Computed values

DFT-PBEsol gives Al5PAs4 [I-4] a ΔEf of -0.5 eV atom⁻¹.